First-principles data

[r²SCAN+rVV10, for the best-conducting or the mean polarisation] monoclinic Sr4Nb5O15 [C2/m]: energy of the lowest plasmon for the best-conducting or the mean polarisation = 1.95 eV
[r²SCAN+rVV10] monoclinic SrHg2Sn2 [C2/m]: formation energy = -0.42 eV/atom
[DFT (r2SCAN)] Zr4TiN5 [R-3m]: magnetic moment = 0.00 μB/atom
[r²SCAN+rVV10, with independent particles] rhombohedral Sn4As3 [R-3m]: film's extinction coefficient k at 248 nm = 2.04, film's refractive index n at 248 nm = 0.98